{"compound": "CH₂CH₂CH₂CHCH ring adsorbed on Al/Ru-terminated RuAl(110)", "method": "detailed balance with unit sticking on optB88-vdW//rev-vdW-DF2", "remark": "the same calculation in rev-vdW-DF2 missed its lab check on binding energies", "base-10 logarithm of the desorption rate constant in s⁻¹ at 200 °C": 3.7, "base-10 logarithm of the desorption rate constant in s⁻¹ at 300 °C": 6.1, "base-10 logarithm of the desorption rate constant in s⁻¹ at 400 °C": 7.7}
{"compound": "CCCH(O)O adsorbed on the Ir (100) facet", "method": "rev-vdW-DF2", "d_min(C–Ir), adsorbate C to surface Ir [Å]": 1.99, "d_min(O–Ir), adsorbate O to surface Ir [Å]": 2.14, "largest C-C bond length inside the adsorbate [Å]": 1.53, "length of the C–H bond in the adsorbed state [Å]": 1.10, "length of the C–O bond in the adsorbed state [Å]": 1.43}